Simulation summary

DFT-r2SCAN run on monoclinic HfO2 (P21/c), Si on Hf's site next to a vacancy of O (remark: some electrons of Si_Hf(-2) may be the host's own) finished: Eb ((Si_{Hf}-Va_{O}) (q = -2) from Si_{Hf} (q = -2) + Va_{O} (q = 0), positive if bound) = 0.90 eV
DFT-HSE06 run on alpha-quartz SiO2 (P3221), F on O's site next to interstitial F (remark: the host may rearrange around F_O(0); F_i can rearrange into a lower defect) finished: Eb (neutral defects, positive if bound) = 6.58 eV
DFT-r2SCAN run on MgO, Mg-site Li adjacent to Mg-site Na (LiMg–NaMg) finished: Eb ((Li_{Mg}-Na_{Mg}) (q = -2) from Li_{Mg} (q = -1) + Na_{Mg} (q = -1), positive if bound) = -0.47 eV
DFT-r2SCAN run on ZnO, Zn-site Al adjacent to Zn-site Ga (AlZn–GaZn) finished: Eb ((Al_{Zn}-Ga_{Zn}) (q = +2) from Al_{Zn} (q = +1) + Ga_{Zn} (q = +1), positive if bound) = -0.57 eV
PBE0 run on ordered Hf₀.₅Zr₀.₅O₂ (Pc), hafnium–oxygen divacancy (VHf–VO), ordered arrangement of the alloy atoms (remark: v_Hf can rearrange into a lower defect) finished: Eb ((Va_{Hf}-Va_{O}) (q = -2) from Va_{Hf} (q = -4) + Va_{O} (q = +2), positive if bound) = 3.00 eV, Eb ((Va_{Hf}-Va_{O}) (q = -3) from Va_{Hf} (q = -4) + Va_{O} (q = +1), positive if bound) = 1.73 eV
DFT-r2SCAN run on GaN, Ga-site Be adjacent to Ga-site Li (BeGa–LiGa) (remark: the host may rearrange around Be_Ga–Li_Ga(0)) finished: Eb ((Be_{Ga}-Li_{Ga}) (q = 0) from Be_{Ga} (q = 0) + Li_{Ga} (q = 0), positive if bound) = 0.52 eV
PBE0 run on β-Si₃N₄, Si-site C adjacent to Si-site Ge (CSi–GeSi) (remark: the host may rearrange around C_Si–Ge_Si(-4); some electrons of C_Si–Ge_Si(-4) may be the host's own; C_Si–Ge_Si(-4) may not be converged) finished: Eb ((C_{Si}-Ge_{Si}) (q = -4) from C_{Si} (q = -2) + Ge_{Si} (q = -2), positive if bound) = -0.41 eV
DFT-HSE06 run on sapphire (Al₂O₃), Al-site C adjacent to a vacant O site (CAl–VO) (remark: a lower state of C_Al–v_O(+4) may be missing; C_Al–v_O(+4) may not be converged; C_Al–v_O can rearrange into a lower defect) finished: Eb (p-type limit, EF = Ev, positive if bound) = 0.04 eV
DFT-HSE06 run on Si, As on a lattice site adjacent to the F interstitial (As_{Si}–Fᵢ) finished: Eb ((As_{Si}-Fᵢ) (q = +2) from As_{Si} (q = +1) + Fᵢ (q = +1), positive if bound) = -0.33 eV, Eb ((As_{Si}-Fᵢ) (q = 0) from As_{Si} (q = +1) + Fᵢ (q = -1), positive if bound) = 0.76 eV
PBE0 run on baddeleyite (ZrO₂), oxygen divacancy (VO–VO) finished: Eb ((Va_{O}-Va_{O}) (q = +4) from Va_{O} (q = +2) + Va_{O} (q = +2), positive if bound) = -0.68 eV, Eb ((Va_{O}-Va_{O}) (q = +3) from Va_{O} (q = +1) + Va_{O} (q = +2), positive if bound) = -0.34 eV, Eb ((Va_{O}-Va_{O}) (q = +2) from Va_{O} (q = +1) + Va_{O} (q = +1), positive if bound) = -0.21 eV, Eb ((Va_{O}-Va_{O}) (q = +1) from Va_{O} (q = 0) + Va_{O} (q = +1), positive if bound) = 0.06 eV, Eb ((Va_{O}-Va_{O}) (q = 0) from Va_{O} (q = 0) + Va_{O} (q = 0), positive if bound) = 0.04 eV, Eb ((Va_{O}-Va_{O}) (q = -1) from Va_{O} (q = -1) + Va_{O} (q = 0), positive if bound) = 0.28 eV
DFT-r2SCAN run on 4H-SiC (P6₃mc), C-site S adjacent to a vacant C site (SC–VC) finished: Eb ((S_{C}-Va_{C}) (q = +3) from S_{C} (q = +2) + Va_{C} (q = +1), positive if bound) = -0.22 eV, Eb ((S_{C}-Va_{C}) (q = +2) from S_{C} (q = +2) + Va_{C} (q = 0), positive if bound) = 0.98 eV, Eb ((S_{C}-Va_{C}) (q = +1) from S_{C} (q = +1) + Va_{C} (q = 0), positive if bound) = 2.00 eV, Eb ((S_{C}-Va_{C}) (q = 0) from S_{C} (q = +1) + Va_{C} (q = -1), positive if bound) = 2.93 eV
DFT-HSE06 run on argutite (GeO₂), O-site F adjacent to a vacant Ge site (FO–VGe) (remark: F_O–v_Ge can rearrange into a lower defect; v_Ge(-4) may not be converged; v_Ge can rearrange into a lower defect) finished: Eb (n-type limit, EF = Ec, positive if bound) = 2.70 eV
DFT-HSE06 run on bixbyite In₂O₃, O-site C adjacent to In-site Mo (CO–MoIn) (remark: a level of C_O–Mo_In may be missing) finished: Eb (n-type limit, EF = Ec, positive if bound) = 2.01 eV, Eb (neutral defects, positive if bound) = 2.01 eV
DFT-HSE06 run on Ge, N on a lattice site adjacent to the O interstitial (N_{Ge}–Oᵢ) finished: Eb (p-type limit, EF = Ev, positive if bound) = 0.74 eV, Eb (EF = Ev + Eg/2, positive if bound) = 0.84 eV, Eb (n-type limit, EF = Ec, positive if bound) = 0.84 eV, Eb (neutral defects, positive if bound) = 0.82 eV
DFT-HSE06 run on zinc-blende GaAs (F-43m), Se on As's site next to a vacancy of As (remark: Se_As–v_As can rearrange into a lower defect; v_As can rearrange into a lower defect) finished: Eb (p-type limit, EF = Ev, positive if bound) = -0.20 eV
PBE0 run on ZrSiO4 (I41/amd), Al on Si's site next to a vacancy of O finished: Eb ((Al_{Si}-Va_{O}) (q = +2) from Al_{Si} (q = 0) + Va_{O} (q = +2), positive if bound) = 1.05 eV, Eb ((Al_{Si}-Va_{O}) (q = +1) from Al_{Si} (q = -1) + Va_{O} (q = +2), positive if bound) = 1.07 eV, Eb ((Al_{Si}-Va_{O}) (q = 0) from Al_{Si} (q = -1) + Va_{O} (q = +1), positive if bound) = 0.84 eV, Eb ((Al_{Si}-Va_{O}) (q = -1) from Al_{Si} (q = -1) + Va_{O} (q = 0), positive if bound) = -0.18 eV, Eb ((Al_{Si}-Va_{O}) (q = -2) from Al_{Si} (q = -1) + Va_{O} (q = -1), positive if bound) = -0.57 eV